First-principles data

Q: What does r2SCAN+U+rVV10 give for monoclinic CoVBr₆ (C2/m)?
A: The principal EFG component V_zz at the Co site is 8.74 ×10²¹ V/m², the EFG asymmetry (Co) is 0.44, the unsigned quadrupole coupling constant (QCC) of Co is 88.8 MHz, the highest-frequency Co NQR line is 18.7 MHz, the principal EFG component V_zz at the V site is -8.08 ×10²¹ V/m² and the EFG asymmetry (V) is 0.68.

Task: estimate the r²SCAN result for tetragonal La₆CoIrIn₂ (I4/mmm).
Answer: principal EFG component V_zz at the Co site -13.5 ×10²¹ V/m², EFG asymmetry (Co) 0.00, unsigned quadrupole coupling constant (QCC) of Co 137 MHz, highest-frequency Co NQR line 29.4 MHz, principal EFG component V_zz at the In site 1.00 ×10²¹ V/m² and EFG asymmetry (In) 0.00